At the transition-state theory on ωB97M-V//PBE0-D3(BJ) level, the gas-phase reaction SnCl3(OiPr) → SnHCl3 + Me2CO (remark: not checked against measurements) shows a log10 of the high-pressure-limit rate constant in s⁻¹ at 200 °C of -7.7, a log10 of the high-pressure-limit rate constant in s⁻¹ at 300 °C of -4.1 and a log10 of the high-pressure-limit rate constant in s⁻¹ at 400 °C of -1.5.

At the transition-state theory on ωB97M(2)//PBE0-D3(BJ) level, the gas-phase reaction TaO(NMe2)3 → Ta(O)H(NMe2)2 + MeN=CH2 (remark: not checked against measurements) shows a log10 of the high-pressure-limit rate constant in s⁻¹ at 200 °C of -8.4, a log10 of the high-pressure-limit rate constant in s⁻¹ at 300 °C of -4.6 and a log10 of the high-pressure-limit rate constant in s⁻¹ at 400 °C of -1.9.

At the transition-state theory on ωB97M-V//PBE0-D3(BJ) level, the gas-phase reaction Zr(NEtMe)(OMe)3 → Zr(NHMe)(OMe)3 + C2H4 (remark: not checked against measurements) shows a log10 of the high-pressure-limit rate constant in s⁻¹ at 200 °C of -17.1, a log10 of the high-pressure-limit rate constant in s⁻¹ at 300 °C of -11.6 and a log10 of the high-pressure-limit rate constant in s⁻¹ at 400 °C of -7.8.

At the transition-state theory on ωB97M-V//PBE0-D3(BJ) level, the gas-phase reaction InMe2(NHEt) → InMe2(NH2) + C2H4 (remark: not checked against measurements) shows a log10 of the high-pressure-limit rate constant in s⁻¹ at 200 °C of -16.5, a log10 of the high-pressure-limit rate constant in s⁻¹ at 300 °C of -11.3 and a log10 of the high-pressure-limit rate constant in s⁻¹ at 400 °C of -7.6.